Computed values

Q: What does r2SCAN+rVV10 give for a (105) slab of MoNb<sub>6</sub>Ru (space group I4/mmm)?
A: The specific surface energy is 3.18 J/m².

Q: What does r2SCAN give for a (130) slab of Mn<sub>3</sub>S<sub>6</sub>Tl<sub>2</sub> (space group C2/m)?
A: The specific surface energy is 0.31 J/m².

Q: What does r2SCAN give for the (111) surface of TaRuSb (space group F-43m) (remark: may be polar)?
A: The specific surface energy is 2.09 J/m².

Task: estimate the r2SCAN result for the (110) surface of LaMg4Ag2 (space group P42/mnm).
Answer: specific surface energy 0.95 J/m²

Q: What does r2SCAN+rVV10 give for a (010) slab of Cu<sub>2</sub>SeSiTe<sub>2</sub> (space group Cc)?
A: The specific surface energy is 0.47 J/m².

Task: estimate the r2SCAN+rVV10 result for a (21-31) slab of AlMo<sub>3</sub>Nb<sub>3</sub>Sn (space group R3).
Answer: specific surface energy 2.76 J/m²

Task: estimate the r2SCAN+rVV10 result for a (011) slab of germyl chloride (space group Cmc2<sub>1</sub>).
Answer: specific surface energy 0.17 J/m²

Task: estimate the r2SCAN result for the (101) surface of Ta2Si (space group Pnma).
Answer: specific surface energy 2.61 J/m²

Q: What does r2SCAN give for a (110) slab of CsCl-type AlY?
A: The specific surface energy is 1.14 J/m².

Q: What does r2SCAN give for a (20-23) slab of N<sub>2</sub>Ti<sub>3</sub>Zn (space group P6<sub>3</sub>/mmc)?
A: The specific surface energy is 1.98 J/m².

Q: What does r2SCAN+rVV10 give for a (010) slab of β-tin monoselenide?
A: The specific surface energy is 0.26 J/m².

Task: estimate the r2SCAN result for a (001) slab of NTi<sub>3</sub>Zr (space group Cmcm).
Answer: specific surface energy 1.99 J/m²